compound, space group, case, method, mean electron effective mass [m_e]
beta-GaS, -, +6.75% shear strain between [11-20] and [1-100], rev-vdW-DF2, 0.40
C16H28N2O2Hg, "C2, No. 5", -, DFT-LDA, 7.35
lithium ytterbium oxide (LiYbO2), "R-3m, No. 166", -, HSE06 hybrid DFT, 0.76
aluminum bismuth molybdenum nitride (AlBi3Mo4N12), "C2, No. 5", -, DFT (PBEsol), 0.96